Cd3 S2 Se4 Zn3 (space group P3m1) was studied in Stillinger-Weber (force field), where its Hill shear modulus equals 34.21 GPa, its Young's modulus (Voigt–Reuss–Hill average) equals 87.43 GPa, its C11 equals 116.0 GPa, its C12 equals 44.76 GPa, its C13 equals 38.53 GPa and its C33 equals 115.2 GPa. Within MACE-MPA-0 (machine-learned potential), Al1 B4 Mn2 W1 (space group Pmmm) is found to have a Hill shear modulus of 146.7 GPa, a Young's modulus (Voigt–Reuss–Hill average) of 364.9 GPa, a polycrystalline Poisson's ratio ν (Hill average) of 0.243, an aggregate compressional wave velocity VP of 7.192 km/s, an aggregate shear-wave velocity VS of 4.189 km/s and a θD^el of 664.3 K. Within PET-OMat-S (machine-learned potential), Ge2 Li1 P3 (space group Cm) is found to have a Hill shear modulus of 23.51 GPa, a Young's modulus (Voigt–Reuss–Hill average) of 60.70 GPa, an ω_max(Γ) of the simulation cell of 499.3 cm-1, an energy difference ΔE with respect to the Imm2 ordered configuration of 57.82 meV atom⁻¹, a polycrystalline Poisson's ratio ν (Hill average) of 0.291 and an aggregate compressional wave velocity VP of 4.931 km/s. Within PET-OMat-S (machine-learned potential), Ag1 Al3 Co1 Hf3 Pd1 (space group P-6) is found to have a Hill shear modulus of 53.55 GPa, a Young's modulus (Voigt–Reuss–Hill average) of 140.7 GPa, a C11 of 198.1 GPa, a C12 of 74.50 GPa, a C13 of 112.6 GPa and a C33 of 142.8 GPa. Ca1 Mn1 Mo1 P2 (space group I-4m2) was studied in PET-OMat-S (machine-learned potential), where its Hill shear modulus equals 36.21 GPa, its Young's modulus (Voigt–Reuss–Hill average) equals 87.71 GPa, its C11 equals 127.8 GPa, its C12 equals 77.90 GPa, its C13 equals 38.65 GPa and its C33 equals 34.70 GPa. Yb3Ag2HgGe3 (space group Ima2) was studied in SevenNet-l3i5 (machine-learned potential), where its Hill shear modulus equals 24.48 GPa, its Young's modulus (Voigt–Reuss–Hill average) equals 64.27 GPa, its ω_max(Γ) of the simulation cell equals 167.2 cm-1, its energy difference ΔE with respect to the Amm2 ordered configuration equals 3.802 meV atom⁻¹, its polycrystalline Poisson's ratio ν (Hill average) equals 0.313 and its aggregate compressional wave velocity VP equals 3.047 km/s. Within r²SCAN, Ag1 C2 Li1 (space group P-6m2) is found to have a Hill shear modulus of 19.21 GPa, a Young's modulus (Voigt–Reuss–Hill average) of 50.34 GPa, a C11 of 37.08 GPa, a C12 of 21.81 GPa and a C13 of 3.82 GPa. Within PBEsol, HgAsP (space group R3m) is found to have a Hill shear modulus of 12.19 GPa, a Young's modulus (Voigt–Reuss–Hill average) of 31.49 GPa, a C11 of 91.31 GPa, a C12 of 22.95 GPa, a C13 of 14.95 GPa and a C33 of 16.43 GPa. Within PET-OMAD-S (machine-learned potential), K1 Pb2 Rb3 Zn2 (space group Pm) (on the lattice of Rb3KCd2Pb2) is found to have a Hill shear modulus of 4.58 GPa, a Young's modulus (Voigt–Reuss–Hill average) of 11.57 GPa, a polycrystalline Poisson's ratio ν (Hill average) of 0.264, an aggregate compressional wave velocity VP of 1.822 km/s, an aggregate shear-wave velocity VS of 1.032 km/s and a θD^el of 99.42 K. TiTa2Al2 (space group P4/mbm) (on the lattice of TiMo2Al2) was studied in SevenNet-l3i5 (machine-learned potential) (remark: doubtful: it relaxed to a cell whose proportions differ from the given one's by over 8%), where its Hill shear modulus equals 75.22 GPa, its Young's modulus (Voigt–Reuss–Hill average) equals 200.8 GPa, its C11 equals 255.7 GPa, its C12 equals 166.1 GPa, its C13 equals 181.8 GPa and its C33 equals 250.8 GPa. Within MACE-MPA-0 (machine-learned potential), Cr1 Cu4 Se1 Te3 (space group Cm) is found to have a Hill shear modulus of 21.87 GPa, a Young's modulus (Voigt–Reuss–Hill average) of 57.14 GPa, a polycrystalline Poisson's ratio ν (Hill average) of 0.306, an aggregate compressional wave velocity VP of 3.564 km/s, an aggregate shear-wave velocity VS of 1.884 km/s and a θD^el of 220.5 K. Au6 Cr1 Hf1 (space group P4/mmm) was studied in MACE-MPA-0 (machine-learned potential) (remark: not the ground state), where its Hill shear modulus equals 24.49 GPa, its Young's modulus (Voigt–Reuss–Hill average) equals 69.14 GPa, its C11 equals 151.9 GPa, its C12 equals 113.1 GPa, its C13 equals 122.3 GPa and its C33 equals 149.5 GPa.